Simulation summary

- C3HfSn2 [P3m1, trigonal]: GLLB-SC hole mass (harmonic mean over directions) 0.529 m_e
- MgCd4Hg3Se8 [P3m1]: r²SCAN hole mass (harmonic mean over directions) 0.173 m_e
- Sr2ZnO2Cl2 [I4/mmm]: BLYP hole mass (harmonic mean over directions) 0.761 m_e, shear modulus (Hill average) 26.77 GPa, Young's modulus (Hill average) 67.02 GPa, elastic constant C11 104.8 GPa, elastic constant C12 66.40 GPa
- CaIn2PbI3Br3 [P1]: DFT-LDA (remark: doubtful: it relaxed to a cell whose proportions differ from the given one's by over 8%) hole mass (harmonic mean over directions) 0.970 m_e
- ordered Cd0.2Hg0.4Zn0.4S [R3m, rhombohedral]: r²SCAN hole mass (harmonic mean over directions) 0.304 m_e
- K4SiGeAs4 [I222]: r²SCAN+D3(BJ) hole mass (harmonic mean over directions) 1.015 m_e
- Br3CdCl3RbY [P1, triclinic]: r²SCAN (remark: doubtful) hole mass (harmonic mean over directions) 2.740 m_e
- O6SnSrTe [P312, trigonal]: HLE17 hole mass (harmonic mean over directions) 5.154 m_e
- ordered Cd0.8Hg0.2Se [I-4m2, tetragonal]: r²SCAN hole mass (harmonic mean over directions) 0.175 m_e
- CuOSY [R-3m, rhombohedral]: GAM hole mass (harmonic mean over directions) 1.101 m_e
- Al2Ba2CdO6 [C2/m, monoclinic]: PBEsol+D3(BJ) (remark: doubtful) hole mass (harmonic mean over directions) 1.435 m_e
- GaPS2Se2 [C2]: N12 hole mass (harmonic mean over directions) 0.832 m_e
- SrAl2O4 [P6322]: MVS (remark: doubtful) hole mass (harmonic mean over directions) 2.095 m_e
- SrIn2PbCl6 [R3]: HLE17 hole mass (harmonic mean over directions) 3.914 m_e
- InMg4NbO8 [F-43m, cubic]: GGA-PBEsol hole mass (harmonic mean over directions) 0.988 m_e, shear modulus (Hill average) 60.04 GPa, Young's modulus (Hill average) 156.8 GPa, elastic constant C11 186.0 GPa, elastic constant C12 109.0 GPa
- Be2MgHgSe4 [I-4]: mTASK hole mass (harmonic mean over directions) 0.424 m_e
- BiNaO6Zr2 [Imm2, orthorhombic]: r²SCAN hole mass (harmonic mean over directions) 1.732 m_e
- GeSi4Sn [I-4m2, tetragonal]: HLE16 hole mass (harmonic mean over directions) 0.171 m_e
- bismuth antimonate [I41/a, tetragonal]: SG4 hole mass (harmonic mean over directions) 1.547 m_e
- Al2As4MgSn [I-42m, tetragonal]: r²SCAN+D3(BJ) hole mass (harmonic mean over directions) 0.252 m_e
- Ca2HfZrGe2O10 [P-1]: GGA-PBEsol (remark: doubtful: two programs disagree under PBEsol) hole mass (harmonic mean over directions) 0.909 m_e
- ordered Sr0.5Ca0.5Se0.5Te0.5 [R3m, rhombohedral]: v2-sregTM hole mass (harmonic mean over directions) 0.428 m_e
- Ba3PCl3 [Pm-3m]: PBEsol+D3(BJ)+SOC hole mass (harmonic mean over directions) 0.334 m_e
- ordered In0.5Al0.5Se [Cc, monoclinic]: mTASK hole mass (harmonic mean over directions) 0.566 m_e
- Ag2CdSe2Te2Zr [Fmm2, orthorhombic]: r²SCAN hole mass (harmonic mean over directions) 0.674 m_e
- Pb3SnTe4 [R-3m, rhombohedral]: BEEF-vdW (remark: doubtful) hole mass (harmonic mean over directions) 0.107 m_e
- Hg2MgPbTe4 [I-4, tetragonal]: TASK hole mass (harmonic mean over directions) 0.830 m_e
- KGaSiSeS3 [P1]: HSEsol (remark: doubtful) hole mass (harmonic mean over directions) 1.502 m_e
- Cs2Na2TiTe4 [C222]: DFT-LDA hole mass (harmonic mean over directions) 0.925 m_e
- FNa2RbTe [P4/mmm, tetragonal]: r²SCAN hole mass (harmonic mean over directions) 0.717 m_e
- CdLuOP [R-3m, rhombohedral]: r²SCAN hole mass (harmonic mean over directions) 0.423 m_e
- ilmenite-type calcium metaplumbate [R-3, rhombohedral]: GGA-PBEsol (remark: doubtful) hole mass (harmonic mean over directions) 2.482 m_e